Calculated properties

Crystal & System & Functional & Remark & net Ir GPC at 400 °C [atoms/nm²] \\
\hline
thermal Ir ALD recipe on Ir(100) with Ir(HFAC)(CO)₂ dosed first and N₂H₄ second & doses: 10 Pa for 2 s then 100 Pa for 10 s, with 5 s purges, hfac: hexafluoroacetylacetonate & a mean-field microkinetic model on rev-vdW-DF2 (worse than guessing on published processes) & this model missed its lab check; the model has no sink for the precursor's carbon, so any that stays limits growth; self-limited growth & 1.9 \\